| Crystal | Space group | Method | Formation enthalpy [eV atom⁻¹] |
|---|---|---|---|
| tetragonal ZnNbPt₂ | P4/mmm, tetragonal | r2SCAN-L | -0.64 |